{"formula": "Ti–Br bond scission of TiBr* to Ti* + Br* over the Al termination of Al3Ti(110)", "xc": "rev-vdW-DF2", "remark": "this method missed its lab check; the program warned about an electronic state; the saddle has no imaginary mode on a rigid slab", "forward activation barrier from the adsorbed reactant [eV]": 1.21}
{"formula": "gaseous In(SH)2", "case": "name: bis(sulfanyl)indium", "xc": "r²SCAN-D4//ωB97X-D3(BJ)", "remark": "not checked against measurements", "first vertical ionization energy [eV]": 8.09, "adiabatic IP [eV]": 7.27, "vertical first electron affinity [eV]": 1.97, "adiabatic electron affinity [eV]": 2.53, "VDE (anion) [eV]": 2.83}
{"formula": "amorphous multicomponent oxide with In, Ga and Zn cations in a mole ratio of 1:1:4", "case": "O atom (bonded to 1 Ga and 2 Zn; 2.89 Å from the defect) at interstitial H (charge +1; as a hydroxyl; nearest metals Ga at 2.5 Å, Zn at 2.5 Å, Zn at 2.6 Å, Zn at 2.7 Å and In at 2.8 Å)", "xc": "r²SCAN", "remark": "such values missed their lab check; a learned potential made the glass", "¹⁷O NMR quadrupolar coupling parameter C_Q [MHz]": 3.99, "asymmetry parameter η of the electric field gradient tensor": 0.81}
{"formula": "AlMe3 adsorbed on a free monolayer of WS2", "case": "coverage 0.72 per nm², intact", "xc": "rev-vdW-DF2//r²SCAN+rVV10", "remark": "not checked against measurements", "adsorption energy referenced to half a gas-phase Al2Me6 dimer [eV]": -0.06}
{"formula": "uncovered W(110) surface", "case": "etch step Cl2(g) → 2 Cl (each on 3 W) (Cl2 breaking its Cl-Cl bond), 1.13 nm² surface cell", "xc": "RPBE//r²SCAN+rVV10", "remark": "not checked against measurements", "reaction energy relative to the separated reactants [eV]": -4.69}
{"formula": "W replacing In, plus added H, near the interface of an amorphous Al2O3 layer on amorphous In3GaZn2O8", "case": "in the amorphous In3GaZn2O8, 6.5 Å away from interface 1", "xc": "HISS", "remark": "one site in one model; not checked against measurements", "Eb(H) at constant q = +3 (vs. free H atom, Eb > 0 means bound) [eV]": 2.93, "detachment energy of hydrogen as a free atom when the Fermi level lies at the valence band edge of amorphous In3GaZn2O8 [eV]": 5.12, "energy required to remove the H atom to a free atom, with the Fermi level at midgap of amorphous In3GaZn2O8 [eV]": 3.53, "E_bind of H (isolated-atom reference, positive = stable against loss of the atom), EF at the amorphous In3GaZn2O8 CBM [eV]": 2.23}
{"formula": "the reaction SiH2F2* → SiHF2* + H* on Rh(111)", "xc": "rev-vdW-DF2", "remark": "this method missed its lab check; it probably has a faster way to split; no saddle was found on the path; a reactant or product has no intact minimum", "maximum energy along the proposed reaction path, relative to the gas-phase reactant [eV]": -0.17}
{"formula": "gaseous Mo(PF3)4", "case": "name: tetrakis(trifluorophosphine)molybdenum", "xc": "binary-encounter-Bethe (BEB) theory on Hartree-Fock orbitals with an ωB97M-V threshold", "remark": "not checked against measurements; Hartree-Fock's electronic state may differ from DFT's", "electron-impact ionisation rate coefficient for Maxwellian electrons at kT = 2 eV [m³/s]": 5.5e-16, "electron-impact ionisation rate coefficient for Maxwellian electrons at kT = 3 eV [m³/s]": 3.6e-15, "electron-impact ionisation rate coefficient for Maxwellian electrons at kT = 5 eV [m³/s]": 2.2e-14, "electron-impact ionisation rate coefficient for Maxwellian electrons at kT = 10 eV [m³/s]": 1.2e-13}
{"formula": "the reaction NH* + O* → OH* + N* on Ru/Si-terminated CsCl-type RuSi(110)", "xc": "rev-vdW-DF2", "remark": "not checked against measurements", "ΔE_rxn (species adsorbed separately) [eV]": 0.66}
{"formula": "reaction SiCH3* → CH3* + Si* on Si-terminated MnP-type RhSi(011) (axes b < a < c)", "xc": "RPBE//rev-vdW-DF2", "forward activation barrier from the adsorbed reactant [eV]": 1.13}
{"formula": "IrSi", "sg": "No. 62", "case": "atomic site-swapping disorder, long-range order parameter S = 0.50, with 1 fully ordered and 0 fully disordered", "xc": "LDA on PBEsol geometries", "remark": "the lattice partly rebuilt itself on relaxing; a cell changed shape, which a film might not allow; not fully relaxed", "DOS at EF [states/(eV atom)]": 0.36, "excess energy per atom over the defect-free crystal [eV/atom]": 0.324}
{"formula": "bare (100) face of TiN", "case": "reaction [CH3O]* + Ru(tmm)(CO)3 → [CH3O]Ru(tmm)(CO)2* + CO (Ru(tmm)(CO)3 = tricarbonyl(trimethylenemethane)ruthenium) at a full inhibitor layer of trimethoxy(propyl)silane (bound by Si(nPr)(OMe)3 → SiC5H13O2* + CH3O*; 1.7 per nm²), less one molecule per cell,, 1.78 nm² supercell", "xc": "rev-vdW-DF2//r²SCAN+rVV10", "remark": "not checked against measurements", "reaction energy with the products still adsorbed, referenced to the separated reactants [eV]": 0.35, "ΔEr for non-interacting reactants going to non-interacting products [eV]": 0.62}
{"formula": "isolated Ga⁰–Kr⁰ atom pair", "case": "ΔE = E_pair − ΣE_atom, lowest electronic state identified", "xc": "scalar-relativistic LDA", "remark": "not checked against measurements", "interaction energy at a separation of 2 Å [eV]": 2.618, "interaction energy at a separation of 2.2 Å [eV]": 1.149, "interaction energy at a separation of 2.4 Å [eV]": 0.425, "interaction energy at a separation of 2.6 Å [eV]": 0.079, "interaction energy at a separation of 2.8 Å [eV]": -0.072, "interaction energy at a separation of 3 Å [eV]": -0.125}
{"formula": "Au", "sg": "No. 225", "case": "freestanding 1.04-nm-diameter nanowire oriented along the [110] direction, 14 atoms/cell, 300 K, I ∥ wire axis", "xc": "RPBE on rescaled r²SCAN geometries", "remark": "not checked against measurements", "G_ball [G₀]": 10.9, "G_ballistic/A [×10¹⁵ S/m²]": 0.971, "(G_bal/A)/(G_bal/A)_bulk": 1.11, "σ/σ_bulk (same constant τ)": 1.06}
{"formula": "shorted metal-ferroelectric-metal structure of Pca2_1 Hf0.5Zr0.5O2(001) with Mo(110) as top and bottom electrodes", "case": "8 cation planes thick, ordered alloy, bcc Mo strained to fit the film, abrupt single-domain model, polarization counted from cubic fluorite, polarized from bottom to top, with one O vacancy between cation planes 4 and 5 from the bottom, on a site that is fourfold in the bulk, one per 79 Å², neutral cell, planes counted from the interface that the polarization points away from", "xc": "r²SCAN+rVV10", "remark": "not checked against measurements", "defect-induced band shift in cation layer 1 with respect to the Fermi level [eV]": 0.00, "defect-induced band shift in cation layer 2 with respect to the Fermi level [eV]": 0.01, "defect-induced band shift in cation layer 3 with respect to the Fermi level [eV]": 0.01, "defect-induced band shift in cation layer 4 with respect to the Fermi level [eV]": 0.10, "defect-induced band shift in cation layer 5 with respect to the Fermi level [eV]": 0.11, "defect-induced band shift in cation layer 6 with respect to the Fermi level [eV]": 0.01}
{"formula": "planar-constrained hexagonal h-ZnO with 8.33% of the cations replaced by Be", "case": "zero stress, one Zn44Be4O48 special quasirandom structure (SQS)", "xc": "LDA", "remark": "not checked against measurements", "lattice parameter a [Å]": 3.303, "lattice parameter c [Å]": 4.478}
{"formula": "zircon-type HfSiO4", "case": "pair made of a vacant O site and antisite Si on the Hf sublattice (Va_O–Si_Hf), charge +2, Cs symmetry, local vibrational mode: the 2nd highest of 5, mostly of atoms other than the defect's Si, in a phonon gap", "xc": "r²SCAN", "KE(O)/KE(mode) for O at 1.83 Å from defect Si (higher ratio of 2 such atoms)": 0.25, "fractional contribution to the kinetic energy of the mode from one oxygen atom located 1.89 Å from the defect silicon": 0.16, "largest single-atom fractional contribution to the kinetic energy of the mode among 4 nearby silicon atoms": 0.13, "fraction of the mode's kinetic energy on a nearby Si atom (2nd largest contribution among 4 such atoms)": 0.08, "mode kinetic energy fraction on the 3rd-largest contributor of 4 nearby Si atoms": 0.04, "fraction of the mode's kinetic energy on an O atom 1.83 Å from the defect's Si (smaller fraction of 2 such atoms)": 0.03}
{"formula": "amorphous InGaZnO4 (cooled at 270 K/ps)", "case": "O atom (bonded to 2 In and 2 Zn; 3.88 Å from the defect) at an O vacancy holding one H (charge +1; as H on metal; the missing O was bonded to 2 In and 2 Ga; nearest metals Ga at 1.9 Å, In at 2.2 Å, Ga at 2.6 Å, In at 2.8 Å and In at 3.5 Å)", "xc": "r²SCAN", "remark": "such values missed their lab check; a learned potential made the glass", "¹⁷O NMR quadrupolar coupling parameter C_Q [MHz]": -2.38, "asymmetry parameter η of the electric field gradient tensor": 0.61}
{"formula": "wurtzite GaN", "sg": "No. 186", "case": "Ru incorporated on the Ga sublattice (Ru_Ga), total spin moment of 3 μB in the 0 charge state and 4 μB in the -1 charge state, with a metastable structure in the 0 charge state", "xc": "r²SCAN", "remark": "a lower electronic state was found; the spin is unsure; such values missed their lab check", "energy released on relaxing charge state 0 from the equilibrium geometry of charge state -1 to its own [eV]": 0.68, "Huang–Rhys factor in charge state 0, starting from the geometry of charge state -1": 24, "effective vibrational quantum ħΩ at charge 0 along the generalized coordinate Q between charge states 0 and -1 [meV]": 24, "energy released on relaxing charge state -1 from the equilibrium geometry of charge state 0 to its own [eV]": 0.66, "Huang–Rhys factor in charge state -1, starting from the geometry of charge state 0": 22, "effective vibrational quantum ħΩ at charge -1 along the generalized coordinate Q between charge states 0 and -1 [meV]": 25}
{"formula": "isolated Tc⁰–Pb⁰ atom pair", "case": "lowest-energy spin-unrestricted solution found", "xc": "scalar-relativistic r²SCAN", "total spin squared ⟨S²⟩ at an interatomic distance of 0.9 Å": 0.76, "total spin squared ⟨S²⟩ at an interatomic distance of 1 Å": 0.75, "total spin squared ⟨S²⟩ at an interatomic distance of 1.1 Å": 0.75, "total spin squared ⟨S²⟩ at an interatomic distance of 1.2 Å": 0.76, "total spin squared ⟨S²⟩ at an interatomic distance of 1.3 Å": 0.76, "total spin squared ⟨S²⟩ at an interatomic distance of 1.4 Å": 0.75}
{"formula": "transition state of the gas-phase reaction Si(CH3)2(N(CH3)2)2 + cyclo[CH2SiH2CH2SiH2] → Si(CH3)2(N(CH3)2)(CH2SiH2CH2SiH2N(CH3)2)", "case": "singlet path; second reactant: a molecular model of a carbosilane ring of two Si; surface modeled: a low-k organosilicate", "xc": "ωB97X-D3(BJ)", "Si-N distance (forming bond) [Å]": 1.86, "Mayer bond order (MBO) of the Si–N bond being formed": 0.74}
{"formula": "amorphous multicomponent oxide with In, Ga and Zn cations in a mole ratio of 10:1:1", "case": "Zn atom (bonded to 4 O; 2.57 Å from the defect) at interstitial H (charge -1; as a hydroxyl; nearest metals In at 2.6 Å, Zn at 2.6 Å, In at 2.7 Å, In at 2.8 Å and Zn at 2.9 Å)", "xc": "r²SCAN", "remark": "such values missed their lab check; a learned potential made the glass; it may ionize in a larger cell; metals trap two of the electrons, and in HSE06 such forms are almost never as stable as charge +1", "⁶⁷Zn NQCC (C_Q) [MHz]": -17.5, "asymmetry parameter η of the electric field gradient tensor": 0.77}
{"formula": "amorphous Si3N4 with 4.3 NH2 and 4.3 NH per nm²", "case": "reaction N-H* + Mo(NMe2)4 → N-Mo(NMe2)3* + HNMe2 (Mo(NMe2)4 = tetrakis(dimethylamido)molybdenum), 1.16 nm² cell, gas at 10 Pa", "xc": "transition-state theory on HSE06-D3(BJ)//r²SCAN+rVV10", "remark": "r2SCAN+rVV10 missed its lab check on sticking probabilities; a structure isn't fully relaxed; its edge-sharing tetrahedra may be unusually reactive; one patch of a glass that a learned potential made; the adsorbed and transition states count from slightly different forms of the surface; the slab has a lower form", "log10 of the net turnover frequency in s⁻¹ at 150 °C, neglecting competing reactions": -0.4, "log10 of the net turnover frequency in s⁻¹ at 250 °C, neglecting competing reactions": -0.9, "log10 of the net turnover frequency in s⁻¹ at 350 °C, neglecting competing reactions": -1.1, "log10 of the net turnover frequency in s⁻¹ at 450 °C, neglecting competing reactions": -1.3}
{"formula": "CH2I⁻ + CF3 fragmentation channel in DEA to gaseous CF3CH2I", "case": "parent molecule: 1,1,1-trifluoro-2-iodoethane", "xc": "ωB97M-V//ωB97X-D3(BJ)", "remark": "not checked against measurements", "thermochemical threshold at 0 K [eV]": 3.05}
{"formula": "the reaction C2* → 2 C* on Si/Ti-terminated C54-TiSi2(131) (axes a < b < c)", "xc": "r²SCAN+rVV10//rev-vdW-DF2", "remark": "not checked against measurements; the surface itself rearranges", "ΔE_rxn (species adsorbed separately) [eV]": 0.61}
{"formula": "bcc Mo", "case": "Re–vacancy pair moving on the Mo sublattice, path: the lowest for long-range travel", "xc": "RPBE", "remark": "a rival form or path lies close; the same calculation in PBEsol missed its lab check", "ΔVm (> 0 if the migration barrier rises under compression) [Å3]": 0.3, "biaxial strain sensitivity of the activation energy for migration, (110) plane, tension positive, signed minimum over orientations [meV/%]": -26, "maximum ∂Em/∂ε_biax over orientations, (110) plane, tensile strain positive [meV/%]": 16, "slope of the hopping barrier versus tensile strain for uniaxial loading along [100] [meV/%]": -2}
{"formula": "aminated monoclinic HfO2(001), with 3.8 bridging NH2 and 3.8 bridging OH per nm²", "case": "O atom (in C2H3O2; bonded to C; accepting an H bond from N) of reacted acetic acid (split into C2H3O2 (on Hf) and H (on N)), coverage 0.95 per nm²", "xc": "r²SCAN ΔSCF on r²SCAN+rVV10 geometries", "remark": "its lab check passed, but had no case like this; the surface is metastable, as it has a lower form; other products may be lower", "O 1s core-level binding energy (CLBE, from the surface's pre-adsorption vacuum level, aligned to one measured peak) [eV]": 536.19, "O 1s BE shift from the substrate signal [eV]": 1.48, "O 1s XPS shift due to initial-state effects, measured from the substrate's own peak [eV]": 0.17, "final-state contribution to the O 1s core-level shift relative to the substrate peak [eV]": 1.31}
{"formula": "hexagonal La2O3", "case": "pair made of a vacant O site and Al incorporated on the La sublattice (Va_O–Al_La), most stable geometry for each charge state", "xc": "HSE06", "remark": "the supercell may bias an open shell's anisotropy; not checked against measurements", "ΔE^f (q = +1, EF = Ev, hydrostatic, ΔV/V0 = -1.5%) [meV]": -31, "ΔE^f (q = +1, EF = Ev, hydrostatic, ΔV/V0 = +1.5%) [meV]": 8, "change in defect formation energy at -2% biaxial strain in the (001) plane for charge state +1, with the Fermi level at the VBM [meV]": -417, "change in defect formation energy at +2% biaxial strain in the (001) plane for charge state +1, with the Fermi level at the VBM [meV]": 363, "ΔE_form (-1% strain, uniaxial stress ∥ [100], q = +1, EF at VBM, most stable orientation) [meV]": -26, "ΔE_form (+1% strain, uniaxial stress ∥ [100], q = +1, EF at VBM, most stable orientation) [meV]": -6}
{"formula": "SiOCH model surface of methylated a-SiO2 (2.8 Si-CH3/nm², 1.4 OH/nm²)", "case": "reaction O-H* + RuCpEt(CO)2 → O-RuEt(CO)2* + CpH (RuCpEt(CO)2 = dicarbonyl(cyclopentadienyl)(ethyl)ruthenium), 1.45 nm² supercell", "xc": "r²SCAN+rVV10", "remark": "one patch of a glass that a learned potential made; the slab may have a lower form", "length of the new Ru-O bond in the product [Å]": 1.95}
{"formula": "an isolated pair of neutral Al and S atoms", "case": "lowest electronic state found, classical scattering by the repulsive part of the potential, by centre-of-mass energy", "xc": "scalar-relativistic ωB97M-V", "remark": "not checked against measurements", "momentum-transfer cross section at 100 eV [Å²]": 2.86, "momentum-transfer cross section at 300 eV [Å²]": 1.51, "momentum-transfer cross section at 1000 eV [Å²]": 0.697, "momentum-transfer cross section at 3000 eV [Å²]": 0.280}
{"formula": "MgCl⁺ formation from gas-phase MgClBr (e⁻ + MgClBr → MgCl⁺ + Br + 2e⁻)", "xc": "PBE0-D3(BJ)//ωB97X-D3(BJ)", "remark": "not checked against measurements", "thermochemical threshold at 0 K [eV]": 11.84}
{"formula": "polar Pca2₁ phase of Hf0.5Zr0.5O2 with 12.5 cat.% Ti", "case": "at zero stress, one Hf14Zr14Ti4O64 SQS realization, spatially uniform switching, roles of polar and spacer layers exchanged", "xc": "GGA-PBEsol", "remark": "not checked against measurements", "ΔE between final and initial polarization states, E_final − E_initial, with dopants kept on their original sites [meV per formula unit]": -0.1, "half of the polarisation reversal 2P_s along the c-axis [μC/cm2]": 53.5}